{"formula": "Lu3Ni2Cd2Ga4", "sg": "Pmmn", "xc": "GGA-PBE", "volume per atom [Å3/atom]": 18.9}